{"formula": "rhombohedral PbCdSeTe(112̄0) surface", "sg": "R3m, rhombohedral", "case": "6.5 Å thick film", "xc": "DFT (LDA)", "conduction band minimum below the vacuum level [eV]": 3.6}
{"formula": "triclinic Co₃NiSi₈", "sg": "P1̄, triclinic", "case": "Si-site Al (AlSi) (next to 2 Co and 2 Ni), 1 out of 24", "xc": "DFT (LDA)", "remark": "doubtful: it includes the strain energy of another functional's geometry", "ΔE_sub [eV]": 0.0}
{"formula": "fcc Sr(001) surface", "case": "12.0 Å thick film", "xc": "DFT (PBE)", "mean nearest-neighbour distance [angstrom]": 4.235, "slab thickness d between the centres of the outermost atoms [angstrom]": 9.002, "minimum interatomic distance [angstrom]": 4.235}
{"formula": "spinel SiGe₂N₄", "xc": "DFT (PBE)", "volume [Å3/atom]": 10}
{"formula": "monoclinic NaOH", "case": "Na-site Sr (SrNa), 1 out of 16", "xc": "r²SCAN+D4", "ΔE_sub [eV]": -0.7}
{"formula": "cubic Na₃TlTe₃", "sg": "Pm3̄m, cubic", "xc": "DFT (PBEsol)", "volume [Å3/atom]": 34}
{"formula": "MnFe2", "sg": "Fmmm", "case": "(001) surface, 18.1 Å film", "xc": "DFT (PBE)", "electron work function [eV]": 4.8}
{"formula": "orthorhombic Co₂NiCu₂(001) surface", "sg": "Immm, orthorhombic", "case": "12.4 Å thick film", "xc": "DFT (LDA)", "electron work function [eV]": 4.1}